First-principles data

## (102)-oriented GaAgTeSe surface (I2<sub>1</sub>2<sub>1</sub>2<sub>1</sub>)
DFT (r2SCAN) results
surface energy: 0.32 J/m²

## NbRuSr<sub>2</sub>O<sub>6</sub> (I4/m), u: 3.0, j: 0.1, double counting: following, bands: pbesol, kelvin: 600
PBEsol+DMFT at 600 K with U = 3 eV and J = 0.1 eV results
magnetic ions' share of the states at the poorer edge of the gap by DMFT, taken as 0 if there is no gap or a wide band sets it: 0.00 %

## K3NaSn3Se8 (P4/nbm)
r2SCAN+rVV10 results
density: 4.17 g/cm³
energy above competing phases: -1 meV/atom
cohesive energy: 3.32 eV/atom
expt.: K3NaSn3Se8 (tetragonal): density 4.155 g/cm³ (calculated from X-ray cell)

## TaCu<sub>3</sub>Te<sub>4</sub> (P-43m)
DFT (r2SCAN) results
density: 6.91 g/cm³
energy above competing phases: -91 meV/atom
cohesive energy: 3.92 eV/atom